{"compound": "Ni9SnSb2", "space_group": "P4/mmm, tetragonal", "method": "r2SCAN", "nearest neighbours (Ni–Sb) [Å]": 2.59, "nearest neighbours (Ni–Ni) [Å]": 2.60, "nearest neighbours (Ni–Sn) [Å]": 2.61}
{"compound": "Mg3Ag3AuZn2", "space_group": "P-62m, hexagonal", "method": "r2SCAN", "formation energy [eV/atom]": -0.19}